DFT results

Rh4Co (C2/m) | HSE | calculated energy band gap: 0.0 eV
SmOBr (P4/nmm) | HSE (remark: doubtful: it relaxed to a cell whose proportions differ from the given one's by over 8%) | magnetic moment: 1.7 Bohr magnetons per atom
Ti2GaSb3 (P-4m2) | PET-OMAD-S (machine-learned potential) | min. optical phonon freq. at Γ (imag. as negative): 83.45 cm-1
Rb2BaCd2O4 (C2/m) | LDA | ΔEf: -1.7 eV per atom